Calculated properties

Compound  Space group  Theory  Volume magnetization μ0M [T]  Electron spin polarisation at εF [%]
intermetallic CrNi₇  Fm3̄m  r²SCAN  0.96  -24
GdPo  P-6m2  r2SCAN+rVV10  1.44  -18